| Compound | Symmetry | Method | Result |
|---|---|---|---|
| hexagonal Ta3ZnC2 | P63/mmc | r²SCAN | unscreened intraband plasma energy 3.25 eV; minimum Drude plasma frequency over polarization directions 2.94 eV; lowest plasmon energy 19.65 eV; fraction of incident sunlight absorbed by an opaque specimen 44 %; T_vis of a 10 nm film 17 %; hyperbolic spectral bandwidth Δ(ħω) 0.00 eV |
| tetragonal YPd2Sb2 | P4/nmm | r²SCAN | unscreened intraband plasma energy 3.15 eV; minimum Drude plasma frequency over polarization directions 2.94 eV; lowest plasmon energy 14.48 eV; plasmonic quality factor −ε1/ε2 at 633 nm 0.03; fraction of incident sunlight absorbed by an opaque specimen 45 %; T_vis of a 10 nm film 26 % |
| LaIrBN | P4/nmm | r²SCAN | unscreened intraband plasma energy 3.40 eV; minimum Drude plasma frequency over polarization directions 3.24 eV; lowest plasmon energy 14.71 eV; fraction of incident sunlight absorbed by an opaque specimen 59 %; T_vis of a 10 nm film 35 %; hyperbolic spectral bandwidth Δ(ħω) 0.00 eV |
| orthorhombic FeGaAl | Pmmm | r²SCAN | unscreened intraband plasma energy 1.87 eV; minimum Drude plasma frequency over polarization directions 1.30 eV; lowest plasmon energy 15.72 eV; fraction of incident sunlight absorbed by an opaque specimen 50 %; T_vis of a 10 nm film 31 %; hyperbolic spectral bandwidth Δ(ħω) 0.00 eV |
| tetragonal Y5Mg | P4/mmm | r²SCAN | unscreened intraband plasma energy 2.65 eV; minimum Drude plasma frequency over polarization directions 1.10 eV; lowest plasmon energy 12.10 eV; plasmonic quality factor −ε1/ε2 at 633 nm 0.08; fraction of incident sunlight absorbed by an opaque specimen 45 %; T_vis of a 10 nm film 30 % |
| tetragonal SrNbO3 | - | r²SCAN | unscreened intraband plasma energy 4.69 eV; lowest plasmon energy 2.22 eV; extent of the optically clear region above the plasmon energy 2.75 eV; plasmonic quality factor −ε1/ε2 at 633 nm 3.1; fraction of incident sunlight absorbed by an opaque specimen 37 %; T_vis of a 10 nm film 96 % |
| orthorhombic CaPdSi | Imm2 | r²SCAN | unscreened intraband plasma energy 4.09 eV; minimum Drude plasma frequency over polarization directions 2.75 eV; lowest plasmon energy 14.39 eV; fraction of incident sunlight absorbed by an opaque specimen 47 %; T_vis of a 10 nm film 27 %; hyperbolic spectral bandwidth Δ(ħω) 0.51 eV |
| VNiRhIr | Pmmm | r²SCAN | unscreened intraband plasma energy 4.49 eV; minimum Drude plasma frequency over polarization directions 4.17 eV; plasmonic quality factor −ε1/ε2 at 633 nm 0.15; fraction of incident sunlight absorbed by an opaque specimen 30 %; T_vis of a 10 nm film 7 %; hyperbolic spectral bandwidth Δ(ħω) 0.00 eV |
| cubic CaYAgSn | F-43m | r²SCAN | unscreened intraband plasma energy 3.60 eV; lowest plasmon energy 11.47 eV; fraction of incident sunlight absorbed by an opaque specimen 48 %; T_vis of a 10 nm film 30 %; avg. Im ε_inter for λ from 800 to 2500 nm 19 |
| cubic ScMgPdSn | F-43m | r²SCAN | unscreened intraband plasma energy 4.97 eV; lowest plasmon energy 12.82 eV; plasmonic quality factor −ε1/ε2 at 633 nm 0.25; fraction of incident sunlight absorbed by an opaque specimen 44 %; T_vis of a 10 nm film 44 %; avg. Im ε_inter for λ from 800 to 2500 nm 28 |
| tetragonal Ba2MgAu3Al4 | P-4m2 | r²SCAN | unscreened intraband plasma energy 4.01 eV; minimum Drude plasma frequency over polarization directions 2.93 eV; lowest plasmon energy 11.13 eV; plasmonic quality factor −ε1/ε2 at 633 nm 0.38; fraction of incident sunlight absorbed by an opaque specimen 38 %; T_vis of a 10 nm film 31 % |
| cubic ZrNi4Zn | F-43m | r²SCAN | unscreened intraband plasma energy 2.97 eV; lowest plasmon energy 14.85 eV; plasmonic quality factor −ε1/ε2 at 633 nm 0.43; fraction of incident sunlight absorbed by an opaque specimen 37 %; T_vis of a 10 nm film 29 %; avg. Im ε_inter for λ from 800 to 2500 nm 62 |